Calculated properties

rhombohedral RuAg$_{2}$Br$_{6}$ (#148)
functional: r²SCAN+rVV10
volume: 26.0 Å³/atom

tetragonal HgAg$_{2}$SiTe$_{4}$ (001) (#121)
functional: band alignment (HSE06, as a correction to r²SCAN+rVV10)
remark: about 0.5 eV more on a face of like energy
margin for making oxygen at pH 7 by HSE06: -0.35 eV

Ca4AlTi3Si4O19F (P-1)
functional: r2SCAN
formation energy: -3.35 eV/atom

diamond cubic elemental silicon (100)
functional: r2SCAN
surface energy: 1.49 J/m2
experiment: surface energy = 1.36 J/m² (diamond, single crystal, (100) face)

orthorhombic Co$_{2}$Hf$_{5}$Sb$_{2}$ (#63), spin-restricted
functional: r2SCAN
formation energy: -0.45 eV/atom

NdPt3 (Pm-3m), (111) surface
functional: the study of adsorption in the RPA (on RPBE's orbitals and structures)
energy of CO on one atom less that at its best other site, in the RPA: 0.01 eV
energy of H on one atom less that at its best other site, in the RPA: 0.16 eV

TiMo7 (P4/mmm), (312) surface
functional: r2SCAN
work function: 3.96 eV

orthorhombic Ni$_{5}$ZrO$_{10}$B$_{2}$ (120) (#26)
functional: r²SCAN+U+rVV10
semilocal electron affinity: 2.95 eV
semilocal ionisation energy: 4.83 eV